Computed values

When an O atom (bonded to 3 Ga at 1.82 to 1.95 Å) in a-Ga2O3 (quenched, defect-free, sample ID 3) is calculated with r2SCAN with semicore states (remark: such values missed their lab check; a learned potential made the glass), the ¹⁷O quadrupole coupling constant (C_Q) is 3.38 MHz.